At the DFT (PBEsol) level, a film with its surfaces parallel to the (11-20) planes of Ag1 Ba1 Si1 (about 11 Å thick, orientation given in the ordered crystal's axes, with copper in place of the outermost silver) shows a mean nearest-neighbour distance of 2.687 angstrom, a thickness d from the bottommost to the topmost atom of 8.700 angstrom and a shortest interatomic distance between a substituted site and the remainder of the film of 2.277 angstrom. According to DFT (r2SCAN), substitutional H on the O site (HO) in delafossite AgGaO2 (R-3m, no. 166) (1/14 substitution) has a substitutional energy of 4.30 eV. According to HSEsol, a (11-20)-oriented surface of rhombohedral Hf1 Ni2 Ti1 (R-3m, no. 166) (t_film = 6.2 Å) has a calculated band gap of 0.00 eV. According to HSEsol, Pd2NiIn3 (P4/mmm) has a calculated band gap of 0.00 eV. According to hybrid DFT (HSE06), Mg substituting for Zn in Sr3ZnPtO6 (R-3c) (1 in 4) has a calculated widest band gap in the vicinity of the Fermi level of 4.496 eV and a calculated E_LUMO − E_HOMO of 4.496 eV. At the PBEsol+DMFT level, Ti6CuTe2 (P-62m) shows a max. long-lived d moment (PM state) of 0.184 Bohr magnetons, a largest unscreened (instantaneous) d-shell local moment of 1.686 Bohr magnetons and a mass enhancement factor of 1.244. According to vdW-DF, a (11-20)-oriented surface of trigonal O6 Os2 Sr1 (P-31m, no. 162) (t_film = 10.6 Å) (remark: doubtful: it includes the strain energy of another functional's geometry) has a surface energy per unit area of 0.98 J/m2. At the HISS level, a (010)-oriented surface of orthorhombic O3 Si1 Zn1 (Pnc2, no. 30) (t_film = 10.8 Å) shows a calculated smallest direct gap of 5.737 eV. At the DFT (PBEsol) level, Ta2W4Mo (Cm) shows a cell volume per atom of 16.1 Å³ per atom. According to r2SCAN+SOC, substitutional W on the Mo site (WMo) (site 1 of 2) in orthorhombic Mo2 S8 Ta1 Zr1 (Pmm2, no. 25) (1/4 substitution) (remark: doubtful: it includes the strain energy of another functional's geometry) has a substitutional energy of 0.20 eV. According to DFT (PBEsol), a (100)-oriented surface of tetragonal Ag2 As1 Ba1 Bi1 (P4/nmm, no. 129) (t_film = 7.0 Å) has a mean nearest-neighbour distance of 2.798 angstrom, an extent of the slab's atomic coordinates along the surface normal of 5.069 angstrom and a shortest nearest-neighbor distance of 2.588 angstrom. According to DFT (PBEsol), N substituting for C (site 6 of 7) in Hf2Ta3Nb2C7 (I4mm) (7.14% N) has a density of states N(E) averaged over approximately E_F ± 0.4 eV of 0.299 states/eV per atom. According to hybrid DFT (HSE06), substitutional Al on the Ge site (AlGe) (site 2 of 2) in trigonal Ge1 Pd2 (P31m, no. 157) (1/9 substitution) (remark: doubtful: it includes the strain energy of another functional's geometry) has a substitutional energy of -0.81 eV. At the MACE-MPA-0 (machine-learned potential) level, a neutral Ge-on-W antisite (Ge_W) (next to 3 Ge and 7 Si) in orthorhombic Ge2 Si8 V1 W4 (Fmm2, no. 42) (supercell size: 45 atoms, reference: pure elements) shows a formation energy E_f of 3.58 eV. At the r2SCAN+D3(BJ) level, a neutral I vacancy (site 2 of 2) in ThOI2 (R3m) (28-atom cell) (remark: doubtful) shows a total magnetization of the cell of 0.251 Bohr magnetons and a maximum site-projected spin moment of 0.020 Bohr magnetons. According to hybrid DFT (HSE06), Ag substituting for Zn (next to 2 Cu, 4 Ir and 6 Zn) in Ir2CuZn5 (I4/mmm) (1 in 20) has a density of states N(E) averaged over approximately E_F ± 0.4 eV of 0.262 states/eV per atom.